Simulation summary

Formula & Symmetry & Method & Lattice thermal conductivity along the a axis at room temperature from the Boltzmann transport equation with HSE06 [W/(m K)] & Lattice thermal conductivity along the b axis at room temperature from the Boltzmann transport equation with HSE06 [W/(m K)] & HSE06 κ$_{ph}$(300 K) along the crystallographic c axis from the Peierls–Boltzmann equation [W/(m K)] & Thermal-conductivity-weighted median phonon mean free path at room temperature from HSE06 BTE calculations [nm] & Average isotopically pure lattice thermal conductivity at room temperature (BTE, HSE06) [W/(m K)] & Relative contribution of four-phonon processes to the scattering of heat-carrying modes at room temperature, from the Boltzmann transport equation with HSE06 [%] \\
\hline
AcN & P63mc & HSE06 & 31.67 & 31.67 & 40.79 & 82.1 & 34.74 & 5.7 \\
Be2SeS & P-4m2 & HSE06 & 92.94 & 92.94 & 66.74 & 223.3 & 112.93 & 4.5 \\
SrSc2O4 & Fd-3m & HSE06 & 8.10 & 8.10 & 8.10 & 36.2 & 8.12 & 3.7 \\
chalcopyrite lithium indium telluride & - & HSE06 & 4.93 & 4.93 & 6.95 & 150.2 & 5.71 & 22.4 \\